DFT results

1. antifluorite Sr2Si, (3 3 1)-oriented surface, top layer Sr, then Si, from the bulk band edges: r²SCAN electron affinity 2.40 eV
2. YTa6C3S6 (space group C2/m, #12), (0 0 1)-oriented surface, top layer half a layer of Y, then 3 S: r²SCAN surface energy 1.00 J/m²
3. triclinic NiV2O6, (0 1 0)-oriented surface, top layer 3 O, then V, from the bulk band edges: r2SCAN+U electron affinity 5.68 eV
4. LaCrGe3 (space group P63/mmc), (10-11) surface, ending in half a plane of Cr over La: r²SCAN moment within spheres of topmost atoms (Cr) 3.62 μB
5. GeAsSe (space group Pnna), F on Se's site: r2SCAN+rVV10 with HSE06 band edges emission width at 300 K (hole capture at charge 0) 0.43 eV
6. Cu3(AsO4)2 (space group P-1, #2), (0 1 1)-oriented surface, top layer Cu, then O: r²SCAN moment within spheres of topmost atoms (Cu) 0.60 μB
7. C10H12Cl2CuN4O2 (space group P-1): r2SCAN+rVV10 calculated least direct gap 1.30 eV
8. Zr6SnBi2 (space group P-62m, #189), (11-20)-oriented surface, top layer Zr, then 2 Zr: r²SCAN work function 3.47 eV
9. YAG (Y3Al5O12) (space group Ia-3d), Cu on Y's site: HSE emission width at 300 K (hole capture at charge -2) 0.74 eV
10. Mn5Co3 (space group Cmmm), (110) surface, ending in half a plane of Mn over Co: r²SCAN surface energy 2.48 J/m²
11. CeNi2Al3 (space group P6/mmm, #191), (10-11)-oriented surface, top layer Ni, then Al and, on the other side, top layer CeAl2, then Ni: r²SCAN mean surface energy 1.79 J/m², mean tensile surface stress averaged over directions 1.0 N/m
12. MgP2 (space group P4_32_12, #96), (1 0 1)-oriented surface, top layer Mg (out of MgP), then P (out of MgP) and P: r²SCAN filled surface states above valence top 0.40 eV, empty surface states below conduction bottom 0.70 eV, tensile surface stress averaged over directions 0.8 N/m